Within PET-OMat-S (machine-learned potential), B5N4P (space group I-4) (remark: without LO-TO splitting) is found to have a highest optical phonon frequency at Γ of 1065 cm-1.